Calculated properties

| compound | symmetry | system | experimental value | theory | remark | workfunction [eV] |
|---|---|---|---|---|---|---|
| hexagonal Na6SiTe | P-6m2, hexagonal | (11-20) surface plane, 5.3 Å film | - | LDA | doubtful | 2.48 |
| MoC | P63/mmc | (10-10) surface, 10.0 Å film | MoC (phase not stated): work function 3.8 eV | PW91 | - | 4.49 |
| tetragonal CuSnO2 | P4mm, tetragonal | nanosheet, 2 layers | - | PBE+D3(BJ) | - | 5.17 |
| Ti2NP | R-3m | (11-20) surface, 6.4 Å film | - | LDA | - | 4.30 |
| ScCo2Si2 | I4/mmm | (100) surface, 5.6 Å film | - | PBEsol | - | 4.53 |
| Sn2Ge2S4TeSe3 | - | sheet | - | PBE | doubtful | 5.42 |
| monoclinic Hg2As3I | C2/c, monoclinic | (001) surface plane, 12.5 Å film | - | HSE06 | - | 4.40 |
| orthorhombic TiW | Cmmm, orthorhombic | (010) surface plane, 6.8 Å film | - | PBEsol | - | 4.27 |